According to GGA-PBEsol, MgZn4S5 (space group I-4m2) has an orientationally averaged effective hole mass (harmonic average) of 0.435 m0, an isotropic shear modulus μ (Hill approximation) of 29.68 GPa, a VRH-averaged elastic modulus E of 78.54 GPa, an elastic stiffness constant C11 of 124.3 GPa and an elastic stiffness constant C12 of 35.48 GPa.
According to r²SCAN, AgPbBr3 (space group Pm) (remark: doubtful) has an orientationally averaged effective hole mass (harmonic average) of 1.095 m0.
At the AM05 level, K3NbS4 (space group I-43m) shows an orientationally averaged effective hole mass (harmonic average) of 1.322 m0.
At the GGA-PBEsol level, Y4Te3Se2S2 (space group C2) (remark: doubtful) shows an orientationally averaged effective hole mass (harmonic average) of 0.581 m0.